Computed values

| Compound | Symmetry | Case | Functional | net spin moment [μB/atom] |
|---|---|---|---|---|
| Cr2 Nb1 Se6 | C2/m, monoclinic | - | r²SCAN+rVV10 | 0.59 |
| Co1 Hf2 Ni6 (001) | C2/m, monoclinic | 11.9 Å thick film | HISS | 0.41 |
| Al1 B2 Cr2 (100) | Cmmm, orthorhombic | 5.8 Å thick film | PBEsol | 0.42 |
| MnFe2CoPt2 | P4mm | (110) surface, 5.6 Å film | PBEsol | 1.88 |